DFT results

YScN2 (yttrium scandium nitride) in R-3m was studied in r2SCAN, where its formation energy from the elements equals -2.01 eV per atom. Ti7Rh10Ga3 in P4/mmm was studied in r2SCAN, where its formation energy from the elements equals -0.89 eV per atom. Mo2S7 (molybdenum sulfide) in P3m1 was studied in r2SCAN+rVV10, where its formation energy from the elements equals -0.62 eV per atom. Dy3Se4O12F in P63mc was studied in r2SCAN, where its formation energy from the elements equals -2.23 eV per atom. Rb7Al6Si6 (rubidium aluminum silicide) in Fmmm was studied in r2SCAN+rVV10, where its formation energy from the elements equals -0.08 eV per atom. Within r2SCAN+rVV10, Mo4SiSe8 in F-43m is found to have a formation energy from the elements of -0.65 eV per atom. MoLaSbO6 in Pnna was studied in r2SCAN, where its formation energy from the elements equals -2.44 eV per atom. TaVB3 (tantalum vanadium boride) in Cmcm was studied in r2SCAN, where its formation energy from the elements equals -0.81 eV per atom.